{"formula": "α-quartz SiO2", "case": "pair made of Sn substituting for Si and Sn substituting for Si, charge -1, spin 1/2, about C1 symmetry, nucleus: O with 2 Sn at 1.97 to 2.03 Å, with the most spin", "xc": "HSE", "remark": "a lower, rearranged state exists", "integrated p spin density inside the atomic PAW sphere [electrons]": 0.303}
{"formula": "monoclinic HfO2", "sg": "P21/c", "case": "Lu on Hf's site next to Lu on Hf's site, charge -1, spin 1/2, about C1 symmetry, nucleus: O with 1 Hf at 2.10 Å and 2 Lu at 2.23 to 2.30 Å, with the most spin", "xc": "HSE", "remark": "this charge is never the stable one", "integrated p spin density inside the atomic PAW sphere [electrons]": 0.658}